First-principles data

bixbyite Y2O3, (V_O + Al_Y) complex, charge -2, C1 symmetry, local vibrational mode: the highest of 2, mainly a stretch of O-Al | DFT-r2SCAN (remark: may lie within the host's longitudinal optical band) | share of the mode's kinetic energy (on an O 1.83 Å from the defect's Al, the higher in share of 2 such): 0.31 | share of the mode's kinetic energy (on the defect's Al): 0.15 | share of the mode's kinetic energy (on a nearby O): 0.10 | share of the mode's kinetic energy (on an O 1.83 Å from the defect's Al, the lower in share of 2 such): 0.07
monoclinic HfO2, (W_Hf + Si_Hf) complex, net magnetization 1 μB (q = +3), 0 μB (q = +2) | DFT-r2SCAN (remark: the same atoms are lower as another defect; one charge would lose its carrier to a band; such barriers missed their lab check, and real ones can be far lower) | classical capture barrier from the configuration-coordinate curves (electron capture at charge +3): 2.37 eV
zinc-blende InP [F-43m], P on In's site next to P on In's site, charge -1, spin 1/2, about C1 symmetry, nucleus: In with 4 P at 2.54 to 2.66 Å, 4.39 Å from the atom with the most spin | DD-PBE0 on HSE06 geometries (remark: this charge is never the stable one; the isotropic part lacks core polarization) | isotropic ¹¹⁵In hyperfine coupling a: 340 MHz | axial ¹¹⁵In hyperfine coupling b (A∥ = a + 2b): 7.75 MHz
indium gallium oxide (amorphous, 2 In per 1 Ga), O atom (bonded to 4 In; 3.60 Å from the defect) at an O vacancy (charge +2; the missing O was bonded to 1 In and 2 Ga; nearest metals Ga at 2.1 Å, Ga at 2.2 Å, In at 2.3 Å, Ga at 3.2 Å and In at 3.5 Å) | DFT-r2SCAN (remark: not checked against measurements; a learned potential made the glass; without the cell's charged background, about 0.2 eV higher per unit of positive charge; with the core hole its sign may differ) | initial-state O 1s binding-energy shift (relative to its element's mean in the defect-free film): 0.26 eV | initial-state O 1s binding-energy shift (relative to the same atom without the defect): 0.37 eV
single N atom adsorbed on Rh(111) | r²SCAN+rVV10 (remark: this method missed its lab check on barriers; the slab's magnetism may be an artefact) | hopping diffusion barrier in the easiest direction: 0.755 eV
hydroxylated wurtzite ZnO(0001) surface with 5.6 OH per nm² in bridge sites, C atom (in C2H7GaNO; bonded to 3 H and N; one of 2 alike) of the adsorbed product of the step O-Ga(NMe2)2* + H2O → O-Ga(NMe2)(OH)* + HNMe2 (earlier: Ga(NMe2)3 monomer binds at O-H and loses NMe2 as HNMe2), surface concentration Γ = 0.92 nm⁻² | r²SCAN ΔSCF on r²SCAN+rVV10 geometries (remark: its lab check passed, but had no case like this; the slab has an unscreened polarization field; the slab's own field lowers the top's lines by roughly 0.2 eV against the substrate's; the product may have lower forms) | core-level C 1s binding energy (from the vacuum level of the adsorbate-free surface, calibrated to one measured line): 288.83 eV
cyclo[C(O)CCH2CH2CHCCH2CH2]* → cyclo[C(O)CCHCH2CHCCH2CH2]* + H* on Pt(111) | rev-vdW-DF2 | C-H distance in the transition state (breaking bond): 1.52 Å | magnitude of the transition state's imaginary frequency (rigid slab): 798 cm-1 | net Bader charge on the adsorbate in the transition state: -0.16 e | zero-point correction to the forward barrier: -0.13 eV
Na2Si2O5 in non-crystalline form, one H2 molecule, at one cell's bottleneck, in a ring of 2 Na, 3 Si and 5 O atoms, centred 2 Å from the nearest atom of the undisturbed glass, closest contact H to O 2.15 Å, at the transition state | r²SCAN+rVV10 (remark: a learned potential made the glass; a lower path may be missing) | Bader charge of the molecule: -0.03 e | bond length in the molecule: 0.740 Å | largest displacement of an atom of the glass: 0.39 Å | strain energy of the glass: 0.21 eV
the reaction CH3CH2OH* → CH3CH2O* + H* on Ir(111) precovered with 2.9 CH2CHCH2 per nm², 1.03 nm² cell | harmonic transition-state theory on optB88-vdW//rev-vdW-DF2 (remark: the same calculation in rev-vdW-DF2 missed its lab check on clean surfaces' barriers; any barrier to entering the layer is left out) | log10 of the reaction probability per collision from the gas (300 °C, if the layer doesn't block it): -3.9
the gas-phase dissociative ionization e⁻ + YCp2(SH) → YCp2 + SH⁺ + 2 e⁻ | B2GP-PLYP-D3(BJ)//ωB97X-D3(BJ) (remark: not checked against measurements) | thermochemical threshold energy at 0 K: 14.63 eV
BiSbTe3 [P2/m], Ga on Bi's site, an ordered alloy | G0W0@r²SCAN + r²SCAN+rVV10 relaxation energies (remark: an unsure finite-size correction; spin-orbit coupling matters here, and is left out; a lower state may be missing; a charge may not be stable; not converged with the cell's size; not checked against measurements) | transition level above valence band (0/-1): 0.39 eV
cubic BAs [F-43m], Ti on B's site, net spin 1 μB at charge 0 and 2 μB at charge -1 | DD-r²SCAN | transition level above valence band (0/-1): 1.32 eV | transition level below conduction band (0/-1): 0.56 eV